Q: What does DFT (PBEsol) give for ScGaAlN₃ in I4mm, tetragonal (remark: without LO-TO splitting)?
A: The highest phonon wavenumber at q = 0 (without LO–TO splitting) is 712 cm-1.

Task: estimate the DFT (PBEsol) result for Li₂PbGeS₄ in I4̄2m, tetragonal (same cell size and shape as Li₂PbGeSe₄).
Answer: lowest optical-branch frequency at the BZ center (negative for an imaginary mode) -64.51 cm-1, orientationally averaged electronic relative permittivity εr,∞ 7.332, static refractive index n(0) averaged over directions 2.708 and Δn (ne − no) 0.159